hexagonal Mg2WB6 (space group P6/mmm, no. 191) by r2SCAN meta-GGA => N(EF) with SOC 0.15 per eV per atom, cohesion energy calculated with SO coupling 5.63 eV atom⁻¹
tetragonal Hf2ZrIn (space group P4/mmm, no. 123) by r2SCAN meta-GGA => N(EF) with SOC 0.80 per eV per atom
tetragonal BiSc2O2 (space group I4/mmm, no. 139) by r2SCAN meta-GGA => N(EF) with SOC 0.12 per eV per atom
RbAgPb2Cl7 (space group I-4m2) by r2SCAN+rVV10 => N(EF) with SOC 0.31 per eV per atom